Task: estimate the r²SCAN result for Hf3Zr2Al in Cmmm.
Answer: average volume of hafnium atoms by Bader partitioning 22.1 Å3, average volume of zirconium atoms by Bader partitioning 19.6 Å3 and average volume of aluminum atoms by Bader partitioning 22.8 Å3

Task: estimate the r²SCAN result for WMo2PtN (tungsten molybdenum platinum nitride) in P4/mmm, No. 123.
Answer: EFG tensor eigenvalue V_zz for N -0.35 ×10²¹ V/m², (V_xx − V_yy)/V_zz at the N site 0.00, N NQCC (absolute value) 0.174 MHz and highest N NQR frequency 0.131 MHz

Task: estimate the HSE result for Na2Ag2PuSe4 (sodium silver plutonium selenide) in C2/m, No. 12.
Answer: calculated E_gap 0.9 eV

Task: estimate the r²SCAN result for Ca3RhC4 (calcium rhodium carbide) in C2/m, No. 12.
Answer: K_0 73 GPa